Calculated properties

GGA-PBE predicts that a sheet of W2S3Se (on the lattice of Ti2S3Se) (remark: doubtful) has an EA of 4.12 eV.